Calculated properties

According to HSE06 on r²SCAN geometries, a Ga atom (bonded to 4 O; 3.72 Å from the defect) at an O vacancy (charge 0; the missing O was bonded to 2 In and 1 Zn; nearest metals Zn at 1.7 Å, In at 1.8 Å, In at 2.3 Å, Ga at 3.2 Å and Ga at 3.2 Å) in amorphous InGaZnO₄ cooled from the melt at 270 K/ps (remark: such values missed their lab check; a learned potential made the glass) has a NQCC C_Q for Ga-71 of 20.6 MHz.